Calculated properties

- HfRuN (#6), fixed HfZrN cell: LDA (remark: doubtful: a control may not isolate what it is meant to, or may not be quite as described) near-Fermi-level density of states (DOS, window half-width ≈ 0.4 eV) 0.589 states/eV per atom
- WSe2, freestanding sheet: PBE vacuum work function 4.90 eV